{"formula": "adsorbed CH2OH → adsorbed CHOH + adsorbed H on η2-CuAl(001) with Al/Cu termination, lattice axes labelled so that b < c < a", "xc": "rev-vdW-DF2", "remark": "this method missed its lab check", "activation energy from the adsorbed reactant [eV]": 1.74}
{"formula": "Al–acac bond scission in Al(acac)(CH3)* yielding Al(CH3)* + acac* on Rh(100)", "case": "acac: acetylacetonate", "xc": "r2SCAN+rVV10//rev-vdW-DF2", "remark": "the same calculation in rev-vdW-DF2 missed its lab check", "activation energy from the adsorbed reactant [eV]": 1.24}
{"formula": "the reaction Ir(EtCp)(cod)* → Ir(cyclo[C(CHCH3)CHCHCHCH])(cod)* + H* on Ir(211) precovered with 5.5 H per nm²", "case": "1.82 nm² cell, cod: 1,5-cyclooctadiene", "xc": "optB88-vdW//rev-vdW-DF2", "remark": "the same calculation in rev-vdW-DF2 missed its lab check on clean surfaces' barriers; an adsorbate's ring lies on the surface, and has nearly left its metal", "activation energy from the adsorbed reactant [eV]": 0.77}
{"formula": "reaction NiCp(NO)* → Ni(NO)* + (Cp)* on Al/Ni-terminated NiAl(110) precovered with 6.4 CH3 per nm²", "case": "in-plane cell area 0.94 nm²", "xc": "RPBE//rev-vdW-DF2", "remark": "a lower path may have been missed; only an estimate, as no saddle converged; the reactant is unbound in this method, so this means little", "activation energy from the adsorbed reactant [eV]": 1.84}
{"formula": "reaction Ru(Me-amd)2(CO)2* → Ru(Me-amd)(CO)2* + Me-amd* on Ru(0001) precovered with 12.6 Si per nm²", "case": "1.59 nm² cell, Me-amd: N,N'-dimethylacetamidinate", "xc": "r2SCAN+rVV10//rev-vdW-DF2", "remark": "the same calculation in rev-vdW-DF2 missed its lab check on clean surfaces' barriers; the surface itself rearranges; an adsorbed state may be short-lived; the layer has a lower arrangement that the search missed; the search may have missed a lower arrangement of the layer; the path may rise further; only an estimate, as no saddle converged", "activation energy from the adsorbed reactant [eV]": 0.01}
{"formula": "reaction Zr(N(CH3)2)2(Cp)* → Zr(N(CH3)2)2* + (Cp)* on Al-terminated D023-ZrAl3(110)", "xc": "r2SCAN+rVV10//rev-vdW-DF2", "remark": "the same calculation in rev-vdW-DF2 missed its lab check; the saddle has no imaginary mode on a rigid slab", "activation energy from the adsorbed reactant [eV]": 2.56}
{"formula": "the reaction Pt(CH3C(O)CHC(CH2)O)(acac)* → Pt(acac)* + CH3C(O)CHC(CH2)O* on Si-terminated PtSi(011) (axes b < a < c)", "case": "acac: acetylacetonate", "xc": "rev-vdW-DF2", "remark": "this method missed its lab check", "activation energy from the adsorbed reactant [eV]": 0.36}
{"formula": "reaction [CH3][N]1[SiH2]2[N]([CH3])[C]12[CH3]* → cyclo[C(CH3)(NCH3)N(CH3)SiH2]* on Ni/Si-terminated NiSi(010) (axes b < a < c)", "xc": "rev-vdW-DF2", "remark": "this method missed its lab check; a bond is so stretched that an adsorbate may be little more than its pieces; further bonds break past the saddle; the top lies below the separated reactants or products", "activation energy from the adsorbed reactant [eV]": 0.26}
{"formula": "the reaction Hf(HN(CH3)2)(N(CH3)2)3N* → Hf(N(CH3)2)3N* + HN(CH3)2* on Hf/N-terminated HfN(100)", "xc": "optB88-vdW//rev-vdW-DF2", "remark": "the same calculation in rev-vdW-DF2 missed its lab check; only an estimate, as no saddle converged", "activation energy from the adsorbed reactant [eV]": 0.95}
{"formula": "elementary step Al(Me-amd)* → Al* + Me-amd* on the Cu(111) surface", "case": "Me-amd: N,N'-dimethylacetamidinate", "xc": "rev-vdW-DF2", "remark": "this method missed its lab check; DFT didn't follow the whole path", "activation energy from the adsorbed reactant [eV]": 1.51}
{"formula": "reaction Ru(acac)* → Ru(CH3C(O)CHC(CH2)O)* + H* on Al/Ru-terminated RuAl(110)", "case": "acac: acetylacetonate", "xc": "r2SCAN+rVV10//rev-vdW-DF2", "remark": "the same calculation in rev-vdW-DF2 missed its lab check; the slab's lower magnetic state isn't used", "activation energy from the adsorbed reactant [eV]": 0.17}
{"formula": "the reaction HCOOH* → COOH* + H* on Mo(110) precovered with 1.7 (CH3)3CN per nm²", "case": "1.75 nm² cell", "xc": "RPBE//rev-vdW-DF2", "activation energy from the adsorbed reactant [eV]": 0.21, "activation energy of the reverse reaction from the separately adsorbed products [eV]": 0.89}
{"formula": "Co–I bond scission of CoI* to Co* + I* over Co(0001)", "xc": "r2SCAN+rVV10//rev-vdW-DF2", "remark": "the same calculation in rev-vdW-DF2 missed its lab check", "activation energy from the adsorbed reactant [eV]": 0.15}
{"formula": "*SiH2Cl → *SiHCl + *H on the Si/Ti-terminated Ti5Si3(0001) facet", "xc": "optB88-vdW//rev-vdW-DF2", "remark": "the same calculation in rev-vdW-DF2 missed its lab check; the program warned about an electronic state", "activation energy from the adsorbed reactant [eV]": 0.37}
{"formula": "splitting of surface-bound SiH4 into adsorbed SiH3 and one hydrogen adatom on the silicon-terminated (112) face of tetragonal MoSi2 precovered with 6.5 iodine atoms per square nanometer", "case": "in-plane cell area 1.24 nm²", "xc": "optB88-vdW//rev-vdW-DF2", "remark": "the same calculation in rev-vdW-DF2 missed its lab check on clean surfaces' barriers; the surface itself rearranges; the layer has a lower arrangement that the search missed", "activation energy from the adsorbed reactant [eV]": 1.39}
{"formula": "the reaction CH3CCHC(CH3)O* → CH3CCHCCH3* + O* on Co/Si-terminated CoSi2(110)", "xc": "RPBE//rev-vdW-DF2", "activation energy from the adsorbed reactant [eV]": 0.77}